Calculations on RbKS5 [#8] (at 1.5 GPa) with r2SCAN (remark: without LO-TO splitting) yield a highest optical phonon frequency at Γ of 498 cm-1.
With PBEsol, we obtain for Mg3ZnSe2Te2 [Amm2] (remark: without LO-TO splitting) a highest optical phonon frequency at Γ of 297 cm-1.
Calculations on MgBi2HfO6 [#146] (shear strain of +3% between the [11-20] and [0001] directions) with DD-RSH-CAM yield a calculated minimum direct band gap of 5.375 eV.
With optB88-vdW, we obtain for ZrZnAl2 [P4/mmm] a N(E) within ~0.2 eV of E_F of 0.247 states/eV per atom and an average Fermi velocity of 8.191 10⁵ m/s.
With SevenNet-l3i5 (machine-learned potential), we obtain for YMoPb [#129] (remark: doubtful: it relaxed to a cell whose proportions differ from the given one's by over 8%) a lowest ω_opt(Γ) (< 0 if imaginary) of -107.8 cm-1.
With r2SCAN+SOC, we obtain for Ca2PtAu [#38] a formation energy per atom of -0.89 eV/atom.
With r2SCAN, we obtain for GaAl4Sb5 [Cm] a cell parameter a of 14.47 Å, a cell length b of 4.366 Å, a lattice parameter c of 10.68 Å, a calculated density of 4.449 g/cm3, an average nearest-neighbor distance of 2.668 Å and a β angle of the conventional unit cell of 119.5 degrees.
With PBEsol+D3(BJ), we obtain for MgO2 [#205] ((001) in-plane biaxial strain of -1%) a lowest ω_opt(Γ) (< 0 if imaginary) of 214.0 cm-1, a ⟨ε_∞⟩ of 3.055 and an isotropically averaged refractive index n(λ → ∞) of 1.748.